Simulation summary

* tetragonal Mn2Pt5Al in No. 123: DFT (r2SCAN) density 15.66 g/cm3, ΔE vs. competing phases 36 meV/atom, crystal binding energy relative to isolated atoms 5.53 eV per atom, N(EF) 0.45 per eV per atom